Relaxed structures from a DFT study of Mg on Al's site in GaAl3P4 (P-43m)

They can include metastable forms and reference structures, such as a clean host or a free molecule. Learned potentials proposed many of the starting structures, and made any amorphous part.

A periodic cell (Al17Ga6MgP24, charge -1), relaxed in r2SCAN:
48
Lattice="-5.4726 -5.4726 5.4726 -5.4726 5.4726 5.4726 -5.4726 0 -10.9453" pbc="T T T"
Al -8.221 -0.021 -8.182
P -9.591 -1.389 -6.825
P -6.898 1.299 -6.787
Al -8.205 -2.767 -5.471
Ga -5.505 -0.024 -5.458
Al -8.217 2.705 -5.475
P -9.523 -4.172 -4.156
P -6.857 -1.39 -4.075
P -9.587 1.367 -4.093
P -4.099 1.354 -4.113
Mg -10.948 -2.735 -2.737
Al -5.487 -2.735 -2.711
Al -8.206 0.013 -2.712
Al -2.738 -0.002 -2.735
Al -10.945 2.734 -2.736
P -6.859 -4.111 -1.364
P -4.108 -1.366 -1.36
P -12.306 1.369 -1.381
P -6.821 1.392 -1.371
P -9.578 4.107 -1.368
P -9.518 -1.309 -1.308
Al -8.206 -2.714 0.012
Ga -16.387 -0.023 -0.014
Ga -10.928 0.013 0.007
Ga -5.475 0.007 0.007
Al -8.213 2.74 -0.005
P -12.301 -1.39 1.351
P -6.834 -1.363 1.391
P -1.368 -1.366 1.369
P -9.583 1.397 1.39
P -4.089 1.363 1.364
P -6.841 4.107 1.362
Al -10.932 -2.736 2.714
Al -13.672 -0.022 2.708
Al -8.21 0.017 2.736
Al -5.463 2.736 2.711
Al -5.487 -2.736 2.759
P -6.849 -4.118 4.113
P -9.586 -1.362 4.082
P -6.839 1.398 4.084
P -4.092 4.082 4.074
Al -8.215 -2.714 5.46
Ga -10.947 0.006 5.466
Ga -5.492 0.012 5.465
Al -8.208 2.741 5.479
P -6.903 -1.309 6.779
P -9.6 1.391 6.844
Al -8.215 0.013 8.184

A periodic cell (Al17Ga6MgP24, charge +1), relaxed in r2SCAN with forces of up to 0.13 eV/Å left:
48
Lattice="-5.4726 -5.4726 5.4726 -5.4726 5.4726 5.4726 -5.4726 0 -10.9453" pbc="T T T"
P -6.885 -1.379 -9.499
P -9.586 4.114 -6.811
P -7.023 1.223 -6.663
Ga -5.376 0.033 -5.505
Al -8.169 -2.599 -5.389
Al -8.306 2.683 -5.403
P -6.65 -1.338 -4.149
P -9.642 1.328 -4.039
P -9.325 -3.585 -3.569
Al -8.113 -0.056 -2.856
Al -2.745 -0.001 -2.777
Al -5.473 2.721 -2.775
Mg -11.485 -2.689 -2.675
Al -10.937 2.74 -2.688
P -9.27 -1.879 -1.881
P -4.069 -1.36 -1.377
P -6.836 1.333 -1.416
P -9.528 4.123 -1.402
P -12.39 1.418 -1.348
Al -8.082 -2.825 -0.066
Al -8.169 2.737 -0.06
Ga -5.461 0.001 -0.019
Ga -11.162 0.157 0.151
P -9.527 -4.06 1.327
P -6.848 -1.361 1.326
P -9.521 1.34 1.311
P -6.833 4.101 1.349
P -12.373 -1.386 1.37
P -4.118 1.367 1.386
Al -5.515 -2.719 2.73
Al -8.199 -0.029 2.722
Al -10.881 2.718 2.734
Al -5.507 2.739 2.728
Al -2.826 -0.024 2.804
Al -13.591 0.07 2.832
P -6.892 -4.072 4.099
P -9.588 -1.401 4.051
P -4.175 -1.401 4.146
P -12.124 1.301 4.149
P -6.866 1.387 4.082
Ga -5.728 5.304 5.324
Al -8.277 -2.72 5.467
Ga -10.85 -0.058 5.505
Ga -5.524 0.024 5.467
Al -8.222 2.727 5.477
P -7.045 -1.211 6.72
P -9.614 1.412 6.866
Al -8.28 0.062 8.208

A periodic cell (Al17Ga6MgP24, charge +3), relaxed in r2SCAN:
48
Lattice="-5.4726 -5.4726 5.4726 -5.4726 5.4726 5.4726 -5.4726 0 -10.9453" pbc="T T T"
P -6.879 -1.391 -9.512
P -9.573 4.105 -6.823
P -7.055 1.165 -6.63
Ga -5.352 0.04 -5.498
Al -8.196 -2.616 -5.41
Al -8.307 2.718 -5.394
P -6.702 -1.354 -4.127
P -9.641 1.323 -4.048
P -9.318 -3.55 -3.53
Al -8.123 -0.031 -2.818
Al -2.733 -0.007 -2.789
Al -5.46 2.716 -2.76
Al -10.933 2.746 -2.687
Mg -11.516 -2.654 -2.63
P -9.303 -1.835 -1.834
P -4.063 -1.351 -1.387
P -6.828 1.35 -1.407
P -9.535 4.111 -1.377
P -12.376 1.418 -1.346
Al -8.075 -2.807 -0.052
Ga -5.464 -0.018 -0.029
Al -8.156 2.734 -0.042
Ga -11.166 0.169 0.174
P -9.528 -4.056 1.332
P -6.836 -1.366 1.33
P -9.512 1.336 1.313
P -12.37 -1.373 1.396
P -4.117 1.353 1.374
P -6.821 4.102 1.352
Al -5.506 -2.728 2.706
Al -8.182 -0.03 2.714
Al -10.862 2.71 2.723
Al -5.489 2.739 2.707
Al -2.838 -0.053 2.769
Al -13.607 0.06 2.85
P -6.869 -4.078 4.083
P -9.569 -1.379 4.065
P -4.186 -1.405 4.141
P -12.13 1.322 4.144
P -6.861 1.402 4.058
Ga -5.751 5.257 5.28
Ga -5.508 0.044 5.435
Al -8.27 -2.781 5.453
Ga -10.869 -0.065 5.495
Al -8.215 2.717 5.463
P -7.07 -1.175 6.67
P -9.604 1.399 6.832
Al -8.282 0.077 8.237

A periodic cell (Al17Ga6MgP24, atomic moments summing to 0.5 μB), relaxed in r2SCAN:
48
Lattice="-5.4726 -5.4726 5.4726 -5.4726 5.4726 5.4726 -5.4726 0 -10.9453" pbc="T T T"
Al -8.227 -0.015 -8.181
P -6.903 1.306 -6.774
Al -8.213 -2.753 -5.478
Ga -5.508 -0.028 -5.457
Al -8.229 2.71 -5.469
Ga -10.936 5.46 -5.471
P -9.514 -4.164 -4.153
P -6.859 -1.395 -4.084
P -4.112 1.348 -4.104
P -9.607 1.373 -4.098
Al -8.19 0.033 -2.754
Mg -10.975 -2.739 -2.737
Al -5.494 -2.738 -2.711
Al -2.743 -0.008 -2.729
Al -10.957 2.742 -2.739
P -4.118 -1.368 -1.366
P -12.323 1.377 -1.389
P -6.831 1.393 -1.368
P -9.591 4.106 -1.369
P -9.47 -1.258 -1.271
Al -8.205 -2.766 0.015
Ga -10.983 0.014 0.006
Ga -5.478 0.006 0.003
Al -8.225 2.741 -0.009
P -12.315 -1.394 1.362
P -6.854 -1.354 1.379
P -1.382 -1.361 1.373
P -9.591 1.393 1.381
P -4.104 1.36 1.368
P -6.85 4.105 1.366
Al -10.929 -2.735 2.726
Al -13.679 -0.026 2.721
Al -8.225 0.013 2.737
Al -5.471 2.738 2.718
Al -5.506 -2.742 2.754
P -6.86 -4.114 4.119
P -9.588 -1.361 4.093
P -4.138 -1.383 4.112
P -12.326 1.351 4.104
P -6.856 1.4 4.082
P -4.104 4.09 4.086
Al -8.22 -2.722 5.476
Ga -10.954 -0.004 5.473
Ga -5.5 0.02 5.455
Al -8.219 2.744 5.48
P -6.911 -1.283 6.787
P -9.615 1.398 6.841
Al -8.244 0.024 8.189

A periodic cell (Al17Ga6MgP24, charge +2, atomic moments summing to 0.5 μB), relaxed in r2SCAN with forces of up to 0.13 eV/Å left:
48
Lattice="-5.4726 -5.4726 5.4726 -5.4726 5.4726 5.4726 -5.4726 0 -10.9453" pbc="T T T"
P -6.889 -1.389 -9.507
P -9.592 4.107 -6.823
P -7.069 1.185 -6.625
Ga -5.359 0.036 -5.502
Al -8.19 -2.608 -5.388
Al -8.327 2.719 -5.386
P -6.685 -1.337 -4.139
P -9.649 1.321 -4.038
P -9.346 -3.555 -3.54
Al -8.122 -0.039 -2.829
Al -2.748 -0.002 -2.785
Al -5.478 2.724 -2.767
Al -10.944 2.745 -2.684
Mg -11.505 -2.671 -2.644
P -9.285 -1.861 -1.853
P -4.071 -1.356 -1.383
P -6.838 1.344 -1.409
P -9.536 4.119 -1.395
P -12.389 1.419 -1.341
Al -8.077 -2.822 -0.058
Ga -5.472 -0.012 -0.028
Al -8.169 2.739 -0.049
Ga -11.162 0.157 0.156
P -9.535 -4.053 1.332
P -6.849 -1.364 1.33
P -9.523 1.339 1.311
P -12.382 -1.373 1.384
P -4.129 1.359 1.371
P -6.832 4.103 1.351
Al -5.512 -2.722 2.716
Al -8.2 -0.029 2.717
Al -10.878 2.717 2.73
Al -5.508 2.731 2.715
Al -2.843 -0.036 2.766
Al -13.607 0.082 2.844
P -6.883 -4.074 4.09
P -9.585 -1.392 4.057
P -4.176 -1.399 4.146
P -12.128 1.309 4.147
P -6.87 1.386 4.077
Ga -5.758 5.265 5.288
Al -8.286 -2.755 5.452
Ga -10.863 -0.059 5.5
Ga -5.517 0.027 5.456
Al -8.23 2.722 5.467
P -7.077 -1.193 6.698
P -9.612 1.405 6.852
Al -8.291 0.078 8.23

A periodic cell (Al35Ga12MgP48, charge -1), relaxed in r2SCAN:
96
Lattice="5.4726 10.9453 5.4726 5.4726 5.4726 -10.9453 -5.4726 10.9453 -5.4726" pbc="T T T"
Al 0.002 13.689 -13.682
Al 2.743 21.891 -13.658
P 1.368 15.056 -12.315
P 4.091 17.785 -12.319
Ga 5.448 10.947 -10.952
Al 2.73 13.682 -10.953
Al 2.736 8.227 -10.948
Ga 0.004 10.943 -10.947
Al -2.736 13.676 -10.941
Ga -0.028 16.409 -10.939
Al 2.738 19.176 -10.942
P 4.05 9.628 -9.633
P 1.363 12.325 -9.581
P -1.374 15.032 -9.558
P 4.104 15.044 -9.578
P 1.37 17.784 -9.583
P 6.84 17.778 -9.57
P 4.116 20.521 -9.565
Al 2.728 5.452 -8.182
Al 0.014 8.201 -8.21
Mg 5.475 8.197 -8.208
Al -2.724 10.938 -8.213
Al 2.732 10.941 -8.235
Al 0.002 13.674 -8.216
Al 5.472 13.668 -8.21
Al 2.73 16.413 -8.218
Al 5.473 19.153 -8.209
Al 2.737 21.887 -8.209
P -1.349 12.309 -6.862
P 4.104 17.778 -6.851
P 6.831 20.516 -6.854
P 4.036 6.778 -6.785
P 1.377 9.57 -6.841
P 6.899 9.634 -6.784
P 4.098 12.307 -6.845
P 1.369 15.042 -6.847
P 6.839 15.043 -6.843
P 9.574 17.781 -6.839
P 1.367 20.516 -6.843
P 4.103 23.26 -6.846
Ga 0.002 5.472 -5.463
Al 2.728 8.177 -5.464
Ga -5.443 10.933 -5.484
Ga 0.004 10.937 -5.479
Ga 5.494 10.949 -5.466
Al -2.728 13.649 -5.482
Al 2.736 13.671 -5.478
Al 8.216 13.683 -5.466
Ga -0.003 16.408 -5.477
Ga 5.477 16.416 -5.467
Al 2.742 19.147 -5.48
P -4.039 12.25 -4.166
P 1.359 6.835 -4.077
P -1.349 9.557 -4.111
P 4.101 9.572 -4.11
P 1.37 12.311 -4.101
P 6.842 12.331 -4.085
P -1.375 15.046 -4.109
P 4.1 15.041 -4.105
P 9.579 15.054 -4.106
P 1.373 17.78 -4.114
P 6.853 17.779 -4.103
P 4.11 20.511 -4.108
Al -2.73 10.929 -2.765
Al 0.001 2.729 -2.726
Al 2.73 5.457 -2.73
Al -0.005 8.2 -2.735
Al 5.471 8.203 -2.747
Al 2.733 10.928 -2.74
Al -0.012 13.675 -2.74
Al 5.462 13.675 -2.726
Al 2.735 16.41 -2.738
Al 0.014 19.149 -2.746
P 1.368 4.097 -1.361
P 4.101 6.84 -1.374
P -1.38 6.854 -1.383
P 1.364 9.569 -1.369
P 4.087 12.308 -1.371
P 1.366 15.041 -1.373
P 6.818 15.027 -1.358
P -1.355 17.805 -1.375
P 4.103 17.782 -1.375
P 1.383 20.502 -1.394
Al 2.731 8.199 0.001
Ga -0.007 10.946 -0.006
Ga 5.47 10.944 -0.002
Al 2.729 13.675 0.006
Ga -0.001 16.418 -0.001
Al 2.741 19.148 -0.002
P 1.371 6.834 1.368
P 4.105 9.568 1.364
P 6.842 12.309 1.371
P 4.103 15.04 1.37
P 1.371 17.786 1.371
Al 2.743 10.937 2.741
Al 2.735 16.411 2.737

A periodic cell (Al35Ga12MgP48, atomic moments summing to 0.5 μB), relaxed in r2SCAN:
96
Lattice="5.4726 10.9453 5.4726 5.4726 5.4726 -10.9453 -5.4726 10.9453 -5.4726" pbc="T T T"
Al 2.739 21.893 -13.655
P 1.366 15.044 -12.314
P 4.096 17.781 -12.317
Al 2.732 8.231 -10.95
Ga 0.001 10.945 -10.948
Ga 5.45 10.954 -10.945
Al 2.733 13.683 -10.949
Ga -0.016 16.407 -10.936
Al 2.739 19.174 -10.943
P 4.052 9.618 -9.631
P 1.36 12.321 -9.578
P -1.376 15.03 -9.556
P 4.105 15.044 -9.578
P 1.371 17.781 -9.58
P 6.84 17.782 -9.569
P 4.111 20.523 -9.571
Al 0.006 8.204 -8.211
Mg 5.475 8.204 -8.204
Al -2.731 10.946 -8.211
Al 2.736 10.948 -8.233
Al 0.004 13.683 -8.209
Al 5.475 13.678 -8.209
Al 2.736 16.417 -8.213
Al 0.002 19.149 -8.216
Al 5.47 19.161 -8.214
Al 2.739 21.888 -8.208
Al 8.207 21.884 -8.208
Al 5.471 24.629 -8.212
P -1.358 12.313 -6.851
P 6.828 20.516 -6.854
P 4.032 6.757 -6.783
P 1.374 9.571 -6.848
P 6.898 9.62 -6.789
P 4.105 12.307 -6.846
P 1.37 15.046 -6.842
P 6.842 15.045 -6.84
P 4.107 17.784 -6.85
P 9.572 17.781 -6.841
P 1.367 20.517 -6.844
P 4.102 23.262 -6.841
Ga -0.003 5.473 -5.469
Al -2.733 8.206 -5.476
Al 2.734 8.197 -5.471
Ga 0.003 10.944 -5.479
Ga 5.496 10.948 -5.475
Al -2.735 13.676 -5.474
Al 2.739 13.675 -5.478
Al 8.212 13.682 -5.468
Ga -0.001 16.416 -5.471
Ga 5.472 16.418 -5.47
Al 2.74 19.151 -5.48
P -4.036 12.23 -4.171
P 1.362 6.834 -4.092
P -1.344 9.555 -4.113
P 4.108 9.572 -4.111
P 1.371 12.309 -4.104
P 6.846 12.32 -4.092
P -1.371 15.048 -4.102
P 4.103 15.04 -4.105
P 9.578 15.05 -4.108
P 1.376 17.782 -4.111
P 6.848 17.781 -4.107
P 4.106 20.515 -4.106
Al -2.724 10.926 -2.752
Al -0.001 2.733 -2.728
Al 2.731 5.467 -2.731
Al 0.002 8.205 -2.733
Al 2.736 10.933 -2.741
Al -0.007 13.676 -2.737
Al 5.463 13.669 -2.735
Al 2.733 16.409 -2.739
Al 8.189 16.394 -2.721
Al 0.005 19.144 -2.743
P 1.363 4.101 -1.363
P -1.375 6.849 -1.382
P 4.101 6.84 -1.371
P 1.368 9.57 -1.367
P 4.091 12.308 -1.37
P 1.365 15.041 -1.37
P 6.811 15.023 -1.362
P -1.358 17.796 -1.368
P 4.101 17.781 -1.377
P 1.379 20.498 -1.397
Al 2.734 8.204 0.005
Ga -0.002 10.949 -0.002
Ga 5.471 10.944 -0.003
Al 2.73 13.676 0.003
Al 8.205 13.679 0.002
Ga 0.003 16.421 0.003
Ga 0.017 21.878 -0.016
P 1.371 6.834 1.372
P 4.108 9.569 1.368
P 6.838 12.309 1.371
P 4.102 15.04 1.369
P 1.376 17.788 1.371
Al 2.74 10.94 2.738

A periodic cell (Al17Ga6MgP24, net moment 1 μB), relaxed in HSE06 with forces of up to 0.15 eV/Å left:
48
Lattice="-5.4726 -5.4726 5.4726 -5.4726 5.4726 5.4726 -5.4726 0 -10.9453" pbc="T T T"
Al -8.223 -0.009 -8.18
P -6.904 1.309 -6.766
Al -8.217 -2.751 -5.486
Ga -5.503 -0.028 -5.461
Al -8.234 2.711 -5.471
Ga -10.939 5.465 -5.473
P -9.501 -4.158 -4.148
P -6.856 -1.4 -4.092
P -4.119 1.345 -4.093
P -9.614 1.376 -4.101
Al -8.188 0.037 -2.778
Mg -10.973 -2.749 -2.737
Al -5.489 -2.745 -2.724
Al -2.74 -0.006 -2.727
Al -10.961 2.746 -2.742
Al -5.468 2.731 -2.741
P -4.118 -1.374 -1.373
P -12.33 1.379 -1.397
P -6.843 1.376 -1.363
P -9.588 4.1 -1.372
P -9.45 -1.235 -1.238
Al -8.197 -2.789 0.029
Ga -11.01 0.024 0.017
Ga -5.467 0.006 0.005
Al -8.219 2.748 -0.01
P -12.323 -1.401 1.369
P -6.861 -1.35 1.372
P -1.385 -1.36 1.371
P -9.577 1.38 1.37
P -4.099 1.369 1.372
P -6.85 4.106 1.368
Al -5.508 -2.74 2.748
Al -13.68 -0.026 2.724
Al -8.223 0.01 2.746
Al -5.473 2.742 2.72
P -6.862 -4.106 4.117
P -9.592 -1.369 4.092
P -4.14 -1.381 4.105
P -12.322 1.351 4.098
P -6.857 1.403 4.081
P -4.104 4.093 4.086
Al -8.214 -2.714 5.479
Ga -10.952 -0.003 5.473
Ga -5.506 0.018 5.452
Al -8.221 2.745 5.478
P -6.903 -1.285 6.799
P -9.614 1.399 6.839
Al -8.246 0.022 8.184

A periodic cell (Al17Ga6MgP24, charge -1), relaxed in HSE06:
48
Lattice="-5.4726 -5.4726 5.4726 -5.4726 5.4726 5.4726 -5.4726 0 -10.9453" pbc="T T T"
Al -8.221 -0.021 -8.182
P -9.591 -1.389 -6.825
P -6.898 1.299 -6.787
Al -8.205 -2.767 -5.471
Ga -5.505 -0.024 -5.458
Al -8.217 2.705 -5.475
P -9.523 -4.172 -4.156
P -6.857 -1.39 -4.075
P -9.587 1.367 -4.093
P -4.099 1.354 -4.113
Mg -10.948 -2.735 -2.737
Al -5.487 -2.735 -2.711
Al -8.206 0.013 -2.712
Al -2.738 -0.002 -2.735
Al -10.945 2.734 -2.736
P -6.859 -4.111 -1.364
P -4.108 -1.366 -1.36
P -12.306 1.369 -1.381
P -6.821 1.392 -1.371
P -9.578 4.107 -1.368
P -9.518 -1.309 -1.308
Al -8.206 -2.714 0.012
Ga -16.387 -0.023 -0.014
Ga -10.928 0.013 0.007
Ga -5.475 0.007 0.007
Al -8.213 2.74 -0.005
P -12.301 -1.39 1.351
P -6.834 -1.363 1.391
P -1.368 -1.366 1.369
P -9.583 1.397 1.39
P -4.089 1.363 1.364
P -6.841 4.107 1.362
Al -10.932 -2.736 2.714
Al -13.672 -0.022 2.708
Al -8.21 0.017 2.736
Al -5.463 2.736 2.711
Al -5.487 -2.736 2.759
P -6.849 -4.118 4.113
P -9.586 -1.362 4.082
P -6.839 1.398 4.084
P -4.092 4.082 4.074
Al -8.215 -2.714 5.46
Ga -10.947 0.006 5.466
Ga -5.492 0.012 5.465
Al -8.208 2.741 5.479
P -6.903 -1.309 6.779
P -9.6 1.391 6.844
Al -8.215 0.013 8.184

A periodic cell (Al17Ga6MgP24, net moment 1 μB), relaxed in HSE06:
48
Lattice="-5.4726 -5.4726 5.4726 -5.4726 5.4726 5.4726 -5.4726 0 -10.9453" pbc="T T T"
P -6.899 1.291 -6.788
Al -8.175 -2.696 -5.495
Al -8.221 2.702 -5.468
Ga -5.491 -0.005 -5.446
P -9.437 -4.246 -4.239
P -6.837 -1.377 -4.069
P -9.589 1.367 -4.089
Mg -10.974 -2.727 -2.716
Al -5.474 -2.74 -2.716
Al -8.191 0.026 -2.72
Al -2.748 -0.005 -2.737
Al -10.947 2.736 -2.739
P -6.838 -4.103 -1.35
P -15.035 -1.377 -1.378
P -4.11 -1.364 -1.359
P -12.312 1.36 -1.378
P -6.832 1.398 -1.362
P -9.594 4.1 -1.357
P -9.479 -1.324 -1.316
Al -8.19 -2.727 0.029
Ga -10.931 -0.003 -0.005
Ga -5.484 0.006 0.009
Ga -0.062 -0.03 -0.029
Al -8.216 2.742 0.004
P -12.316 -1.38 1.349
P -9.575 -4.098 1.376
P -6.838 -1.363 1.399
P -1.392 -1.373 1.388
P -9.58 1.38 1.38
P -4.11 1.379 1.369
P -6.847 4.111 1.364
Al -10.945 -2.73 2.731
Al -8.212 0.012 2.744
Al -5.483 2.748 2.725
Al -5.482 -2.741 2.751
Al -13.65 -0.037 2.783
Al -2.767 -0.002 2.757
P -6.872 -4.097 4.099
P -9.592 -1.362 4.083
P -4.127 -1.377 4.11
P -6.847 1.398 4.09
Al -8.236 -2.712 5.462
Ga -10.94 -0.001 5.478
Ga -5.494 0.022 5.462
Al -8.218 2.739 5.475
P -6.894 -1.322 6.765
P -9.589 1.384 6.848
Al -8.212 0.005 8.184

A periodic cell (Al17Ga6MgP24, charge +1), relaxed in HSE06 with forces of up to 0.15 eV/Å left:
48
Lattice="-5.4726 -5.4726 5.4726 -5.4726 5.4726 5.4726 -5.4726 0 -10.9453" pbc="T T T"
P -6.896 -1.383 -9.487
P -9.58 4.117 -6.808
P -7.022 1.221 -6.664
Ga -5.367 0.04 -5.506
Al -8.162 -2.601 -5.386
Al -8.317 2.673 -5.403
P -6.641 -1.336 -4.153
P -9.642 1.323 -4.025
P -9.312 -3.573 -3.559
Al -8.109 -0.064 -2.856
Al -2.751 0.002 -2.775
Al -5.477 2.716 -2.772
Mg -11.478 -2.694 -2.683
Al -10.933 2.746 -2.686
P -9.266 -1.885 -1.888
P -4.073 -1.366 -1.378
P -6.85 1.335 -1.415
P -12.392 1.418 -1.357
P -9.521 4.131 -1.409
Al -8.076 -2.823 -0.072
Al -8.174 2.743 -0.059
Ga -5.465 0.002 -0.026
Ga -11.182 0.174 0.171
P -9.519 -4.048 1.33
P -6.854 -1.357 1.325
P -9.519 1.341 1.313
P -12.381 -1.397 1.369
P -4.12 1.362 1.379
P -6.839 4.097 1.36
Al -5.519 -2.716 2.726
Al -8.2 -0.028 2.727
Al -10.883 2.715 2.734
Al -5.492 2.741 2.726
Al -2.839 -0.021 2.81
Al -13.582 0.076 2.829
P -9.588 -1.407 4.047
P -6.895 -4.067 4.1
P -4.173 -1.416 4.148
P -6.863 1.395 4.073
P -12.114 1.294 4.157
Ga -5.749 5.282 5.31
Al -8.281 -2.716 5.472
Ga -10.843 -0.07 5.516
Ga -5.513 0.033 5.456
Al -8.223 2.725 5.474
P -7.035 -1.203 6.713
P -9.613 1.418 6.865
Al -8.283 0.06 8.201

A periodic cell (Al17Ga6MgP24, charge +3), relaxed in HSE06 with forces of up to 0.15 eV/Å left:
48
Lattice="-5.4726 -5.4726 5.4726 -5.4726 5.4726 5.4726 -5.4726 0 -10.9453" pbc="T T T"
P -7.06 1.176 -6.683
Al -8.239 -2.495 -5.757
Ga -5.365 0.075 -5.624
Al -8.33 2.684 -5.401
P -9.658 1.311 -4.058
P -4.146 1.344 -4.102
P -6.899 -1.628 -3.971
P -8.64 -3.065 -3.458
Al -8.178 0.019 -2.771
Al -2.766 -0.036 -2.772
Al -5.5 2.741 -2.75
Al -10.94 2.753 -2.748
Mg -11.392 -2.643 -2.573
P -9.274 -1.794 -1.708
P -9.539 4.16 -1.464
P -12.38 1.406 -1.398
P -6.857 1.364 -1.402
P -4.081 -1.353 -1.343
Al -8.18 2.777 -0.059
Al -8.086 -2.881 0.032
Ga -5.51 -0.02 -0.023
Ga -11.227 0.277 0.251
P -6.885 -1.373 1.343
P -9.506 1.362 1.321
P -4.151 1.367 1.319
P -12.387 -1.369 1.362
P -1.418 -1.382 1.409
P -6.847 4.072 1.38
Al -5.541 -2.763 2.678
Al -8.211 -0.038 2.742
Al -2.854 0 2.688
Al -5.51 2.682 2.711
Al -13.468 0.123 2.873
Al -10.801 2.63 2.857
P -4.282 -1.296 4.012
P -6.898 -4.097 4.063
P -9.585 -1.414 4.054
P -6.899 1.391 4.083
P -4.094 4.056 4.08
P -12.071 1.27 4.286
Ga -5.809 5.151 5.147
Al -8.273 -2.749 5.438
Ga -5.579 0.042 5.462
Al -8.25 2.705 5.483
Ga -10.805 -0.134 5.59
P -6.985 -1.304 6.722
P -9.582 1.376 6.889
Al -8.252 -0.001 8.173

A periodic cell (Al17Ga6MgP24, charge +2, net moment 1 μB), relaxed in HSE06:
48
Lattice="-5.4726 -5.4726 5.4726 -5.4726 5.4726 5.4726 -5.4726 0 -10.9453" pbc="T T T"
P -6.889 -1.391 -9.511
P -7.088 1.139 -6.588
Ga -5.317 0.033 -5.497
Al -8.19 -2.609 -5.404
Al -8.342 2.739 -5.383
P -6.7 -1.325 -4.147
P -9.655 1.321 -4.043
P -9.309 -3.565 -3.536
Al -8.137 -0.034 -2.829
Al -2.745 0.009 -2.777
Al -5.481 2.723 -2.763
Mg -11.475 -2.713 -2.669
Al -10.941 2.75 -2.689
P -9.265 -1.9 -1.883
P -4.073 -1.35 -1.383
P -6.849 1.343 -1.412
P -12.394 1.424 -1.356
P -9.522 4.121 -1.407
Al -8.064 -2.822 -0.067
Ga -5.475 -0.004 -0.033
Al -8.17 2.742 -0.049
Ga -11.194 0.211 0.195
P -9.524 -4.042 1.337
P -6.857 -1.352 1.326
P -9.523 1.355 1.321
P -12.373 -1.381 1.376
P -4.135 1.367 1.366
P -6.841 4.099 1.361
Al -5.515 -2.711 2.707
Al -8.211 -0.031 2.725
Al -2.859 -0.044 2.739
Al -10.877 2.728 2.736
Al -5.514 2.723 2.722
Al -13.58 0.08 2.843
P -6.884 -4.055 4.093
P -9.591 -1.402 4.053
P -6.878 1.38 4.082
P -4.123 4.11 4.112
P -4.181 -1.393 4.151
P -12.109 1.302 4.155
Ga -5.773 5.26 5.267
Al -8.287 -2.728 5.459
Ga -10.849 -0.07 5.517
Ga -5.541 0.021 5.466
Al -8.238 2.72 5.465
P -7.061 -1.226 6.736
P -9.613 1.414 6.86
Al -8.291 0.072 8.209

A periodic cell (Al17Ga6MgP24, net moment 1 μB), relaxed in DD-RSH-CAM with forces of up to 0.13 eV/Å left:
48
Lattice="-5.4726 -5.4726 5.4726 -5.4726 5.4726 5.4726 -5.4726 0 -10.9453" pbc="T T T"
Al -8.225 -0.01 -8.18
P -6.907 1.313 -6.772
Al -8.215 -2.75 -5.486
Ga -5.504 -0.026 -5.462
Al -8.235 2.71 -5.47
Ga -10.939 5.467 -5.471
P -9.496 -4.153 -4.143
P -6.857 -1.402 -4.089
P -4.116 1.348 -4.092
P -9.612 1.378 -4.097
Al -8.187 0.037 -2.777
Mg -10.973 -2.747 -2.736
Al -5.489 -2.745 -2.724
Al -2.741 -0.006 -2.727
Al -10.962 2.746 -2.742
P -4.116 -1.377 -1.376
P -12.333 1.381 -1.4
P -6.844 1.381 -1.366
P -9.587 4.099 -1.374
P -9.446 -1.242 -1.245
Al -8.196 -2.788 0.029
Ga -11.009 0.021 0.014
Ga -5.468 0.006 0.005
Al -8.219 2.748 -0.01
P -12.327 -1.405 1.37
P -6.863 -1.354 1.376
P -1.388 -1.362 1.374
P -9.575 1.381 1.371
P -4.096 1.371 1.375
P -6.853 4.103 1.37
Al -10.94 -2.741 2.73
Al -5.508 -2.74 2.749
Al -13.678 -0.027 2.726
Al -8.223 0.01 2.745
Al -5.473 2.743 2.721
P -6.865 -4.103 4.115
P -9.59 -1.372 4.088
P -4.138 -1.384 4.103
P -12.324 1.354 4.096
P -6.859 1.405 4.079
P -4.101 4.092 4.085
Al -8.216 -2.715 5.479
Ga -10.952 -0.004 5.473
Ga -5.506 0.017 5.454
Al -8.22 2.744 5.479
P -6.907 -1.29 6.802
P -9.613 1.402 6.842
Al -8.246 0.023 8.183

A periodic cell (Al17Ga6MgP24, charge -1), relaxed in DD-RSH-CAM:
48
Lattice="-5.4726 -5.4726 5.4726 -5.4726 5.4726 5.4726 -5.4726 0 -10.9453" pbc="T T T"
Al -8.221 -0.02 -8.182
P -9.585 -1.395 -6.831
P -6.903 1.305 -6.792
Al -8.205 -2.767 -5.47
Ga -5.504 -0.024 -5.459
Al -8.217 2.705 -5.475
P -9.518 -4.167 -4.151
P -6.862 -1.395 -4.069
P -9.582 1.373 -4.087
P -4.093 1.36 -4.108
Mg -10.948 -2.735 -2.737
Al -5.487 -2.736 -2.711
Al -8.206 0.014 -2.712
Al -2.739 -0.001 -2.735
Al -10.946 2.734 -2.736
P -6.865 -4.105 -1.368
P -4.102 -1.372 -1.366
P -12.311 1.374 -1.386
P -6.827 1.397 -1.376
P -9.572 4.101 -1.375
P -9.512 -1.315 -1.314
Al -8.206 -2.713 0.012
Ga -16.387 -0.024 -0.015
Ga -10.927 0.012 0.006
Ga -5.475 0.006 0.006
Al -8.213 2.741 -0.005
P -12.307 -1.395 1.357
P -6.84 -1.369 1.397
P -1.374 -1.371 1.375
P -9.577 1.403 1.395
P -4.084 1.368 1.369
P -6.847 4.102 1.368
Al -10.933 -2.736 2.714
Al -13.672 -0.021 2.708
Al -8.21 0.018 2.736
Al -5.464 2.736 2.711
Al -5.488 -2.736 2.76
P -6.855 -4.113 4.108
P -9.58 -1.368 4.075
P -6.845 1.403 4.08
P -4.086 4.076 4.068
Al -8.215 -2.713 5.46
Ga -10.947 0.005 5.465
Ga -5.492 0.011 5.464
Al -8.208 2.741 5.48
P -6.908 -1.314 6.785
P -9.595 1.396 6.849
Al -8.215 0.014 8.184
